{"compound": "α-CaF2", "system": "lanthanum dopant on a calcium site neighboring interstitial hydrogen, defect charge 0, tetragonal C4v symmetry", "method": "RPBE at r2SCAN's lattice", "d(H–La) at the defect [angstrom]": 2.295}